DFT results

With DFT-PBEsol, we obtain for ordered Mg0.25Cd0.375Hg0.375Se0.25Te0.75 (space group P1) (remark: doubtful: it relaxed to a cell whose proportions differ from the given one's by over 8%) an energy of mixing from MgCd3SeTe3 and MgHg3SeTe3 in the Cm structure of 2.246 meV/atom.